First-principles data

Formula & Space group & Case & Theory & Result \\
\hline
beta-NbNO & - & biaxially strained by +1.5% in the (010) plane & PBEsol & lowest zone-centre optic mode frequency (negative when imaginary) 154.6 cm-1; mean high-frequency relative permittivity 10.59; n$_{avg}$ (long-wavelength limit, mean over directions) 3.254 \\
ordered AlP$_{0.25}$As$_{0.75}$ & Pmm2, orthorhombic & uniaxial strain ε = -3% along [001] & LDA & E$_{strained}$ − E$_{unstrained}$ 4.545 meV per atom; longitudinal stress in uniaxial tension (+) or compression (−) -2.121 GPa \\
Cd6PtAg & Amm2 & - & AM05 & calculated band gap E$_g$ 0.00 eV \\
B$_4$PAsSb$_2$ & R3m, rhombohedral & - & HSE06 & calculated E$_g$ (direct) 1.755 eV \\